DFT results

Compound, Case, Theory, Remark, "max(E_later − E_earlier) over all pairs of states on the reaction pathway, desorption included [eV]"
α-cristobalite SiO2(101) with 4.9 single silanols per nm², "etch step (*O)2Si(OH)2 + H2O(g) + NH3(g) → (*O)Si(OH)3 + *OH + NH3(g) (H2O breaking the Si-O back bond, with NH3 as the proton's relay; once the site has reacted with 1 H2O), 1.63 nm² cell", RPBE//r2SCAN+rVV10, r2SCAN+rVV10 missed its lab check on barriers; a better way to the gas may need less; a higher saddle may lie on the way; the saddle covers only a later part of the step, 1.17